Calculated properties

When a (10-12) slab of ferroelectric barium monoaluminate is calculated with r2SCAN+rVV10, the E_surf is 1.7 J/m². When the Sc-Au-In compound ScAu4In (space group C2/m, no. 12) is calculated with DFT-r2SCAN, the maximum phonon frequency ω_max at the Gamma point (no NAC) is 224 cm^-1, the min. optical phonon freq. is 59 cm^-1 and the frequency of Sc vibrating in phase with its periodic images is 203.7 cm^-1. We ran DFT-r2SCAN on PrScGe (space group I4/mmm) and found that its intermediate principal plasma energy normalized to the largest is 1, its total solar absorptance of a smooth, flat surface is 54 %, its visible light transmittance of a film 10 nm thick is 29 %, its LSPR quality factor −ε′/ε″ (λ = 633 nm) is 0.00, its optical reflectance for 633 nm light is 50 % and its difference in %R between polarizations (λ = 633 nm) is 9 points. We ran DFT-HSE06 on the lead titanium oxide PbTi2O5 (space group Pmmn, no. 59) and found that its formation enthalpy is -2.7 eV atom⁻¹. When the cesium copper sulfide CsCu3S3 (space group Cmcm, no. 63) is calculated with DFT-r2SCAN, the shear modulus G is 12 GPa and the elastic modulus is 31 GPa. We ran DFT-r2SCAN on the (10-2) surface of La2CoIrO6 (space group P21/c) and found that its E_surf is 1.4 J/m². We ran vdW-DF-cx on In2 S1 Te1 (space group P3m1, no. 156) and found that its average volume per atom is 36 A^3/atom. When the Ag-Zn compound AgZn7 (space group Fm-3m, no. 225) is calculated with DFT-r2SCAN, the electrical resistivity due to phonon scattering at room temperature in the direction of highest conductivity (r²SCAN plus any spin-orbit coupling correction) is 7.04 μΩ cm. We ran isotropic Eliashberg theory in r2SCAN on the La-Ni-In compound La3Ni2In7 (space group Cmmm, no. 65) and found that its isotropic Migdal–Eliashberg critical temperature is 1.3 K. We ran r2SCAN+rVV10, from the optical spectrum on AsTe (space group Fm-3m) and found that its Drude plasma frequency is 11.31 eV. We ran DFT-HSE06 on the magnesium zirconium oxide MgZr2O5 (space group Cmcm, no. 63) and found that its formation enthalpy is -3.4 eV atom⁻¹. We ran the Bethe-Salpeter equation for an X-ray absorption spectrum (on r2SCAN's bands) on the silver indium gallium sulfide Ag2InGaS4 (space group I-4, no. 82) and found that its BSE absorption cross-section at the first S K-edge peak is 0.23 Mb.